{"formula": "Cs2NaAsBr2Cl4", "sg": "I4/mmm", "xc": "DFT (LDA)", "remark": "doubtful: it includes the strain energy of another functional's geometry", "formation energy per atom [eV/atom]": -1.60}
{"formula": "Cd2HgMgSSe3", "sg": "Pm", "xc": "DFT (LDA)", "formation energy per atom [eV/atom]": -0.66}